r²SCAN+rVV10 predicts that CsBaBi (Pnma, orthorhombic) has a net spin moment of 0.0 μB/atom.

DFT (r2SCAN) predicts that Sc3PtZn2 (P-3m1) has a net spin moment of 0.0 μB/atom.

DFT (r2SCAN) predicts that monoclinic silicon arsenide has a net spin moment of 0.0 μB/atom.

DFT (r2SCAN) gives AgZn$_{15}$O$_{12}$S$_4$ (Cm, monoclinic) (remark: the magnetic order is undecided) a net spin moment of 0.0 μB/atom.

DFT (r2SCAN) gives Ba$_7$SnW$_{16}$O$_{48}$ (Cm, monoclinic) a net spin moment of 0.0 μB/atom.

r²SCAN+rVV10 predicts that KBa2O (Cmme) has a net spin moment of 0.0 μB/atom.

DFT (r2SCAN) gives Gd$_4$CCl$_5$ (C2/m, monoclinic) (remark: the magnetic order is undecided) a net spin moment of 1.5 μB/atom.

DFT (r2SCAN) gives La$_5$MgIn$_3$ (P6$_3$/mcm, hexagonal) a net spin moment of 0.0 μB/atom.

DFT (r2SCAN) predicts that FeIn2 (P4/mmm) has a net spin moment of 0.0 μB/atom.

r²SCANh predicts that Ta$_3$GaC$_2$ (P6$_3$/mmc, hexagonal) has a net spin moment of 0.0 μB/atom.

r²SCAN+rVV10 predicts that La$_2$Rh$_2$In (P4/mbm, tetragonal) has a net spin moment of 0.0 μB/atom.

r²SCAN+rVV10 gives YSbSe$_3$ (P2$_1$/m, monoclinic) a net spin moment of 0.0 μB/atom.

r²SCANh predicts that Zn8Al15MoO32 (R-3m) (remark: the magnetic order is undecided) has a net spin moment of 0.1 μB/atom.

r²SCAN+rVV10 predicts that orthorhombic perovskite lanthanum indate has a net spin moment of 0.0 μB/atom.

hybrid DFT (HSE06) gives spinel cobalt rhodite a net spin moment of 0.0 μB/atom.

DFT (r2SCAN) gives LaMgNi2Sn2 (P-3m1) a net spin moment of 0.0 μB/atom.

r²SCAN+rVV10 predicts that ordered Mg$_{0.6}$Hg$_{0.4}$Se (I$\bar{4}$m2, tetragonal) has a net spin moment of 0.0 μB/atom.

B3LYP predicts that Ba$_7$LuW$_8$O$_{32}$ (I$\bar{4}$, tetragonal) (remark: the magnetic order is undecided) has a net spin moment of 0.0 μB/atom.

optB86b-vdW predicts that Sn$_2$O$_3$ (tin sesquioxide) (P2$_1$/c, monoclinic) has a net spin moment of 0.0 μB/atom.

r²SCAN+rVV10 predicts that Ag$_2$ZnSiSe$_4$ (Pc, monoclinic) has a net spin moment of 0.0 μB/atom.

DFT (r2SCAN) predicts that GaBF$_4$ (I$\bar{4}$2m, tetragonal) has a net spin moment of 0.0 μB/atom.

revTPSS predicts that BaPtSi$_2$ (Pmmn, orthorhombic) has a net spin moment of 0.0 μB/atom.

PBE0 predicts that MnZr$_8$Si$_7$O$_{32}$ (C2, monoclinic) (remark: the magnetic order is undecided) has a net spin moment of 0.1 μB/atom.

DFT (r2SCAN) predicts that ScNiRh (Imma, orthorhombic) has a net spin moment of 0.0 μB/atom.

HSE06+D3 predicts that Ag$_2$CdGeS$_4$ (Pmn2$_1$, orthorhombic) has a net spin moment of 0.0 μB/atom.

r²SCANh gives Y$_2$TiSnO$_7$ (Imma, orthorhombic) a net spin moment of 0.0 μB/atom.

DFT (r2SCAN) predicts that CoZnSb2 (P-3m1) has a net spin moment of 0.0 μB/atom.

r²SCAN+rVV10 predicts that ScCrGe$_2$ (Pbam, orthorhombic) has a net spin moment of 0.0 μB/atom.

r²SCAN+U predicts that Sr$_{15}$Cu$_8$Ir$_8$VO$_{48}$ (P1, triclinic) (remark: the magnetic order is undecided) has a net spin moment of 0.0 μB/atom.

r²SCAN+rVV10 gives MnNi$_7$ (Fm$\bar{3}$m, cubic) a net spin moment of 1.1 μB/atom.

DFT (r2SCAN) predicts that TbAuCd (P$\bar{6}$2m, hexagonal) (remark: 4f moments left out) has a net spin moment of 0.0 μB/atom.

DFT (r2SCAN) predicts that PuAg$_2$ (Immm, orthorhombic) has a net spin moment of 0.0 μB/atom.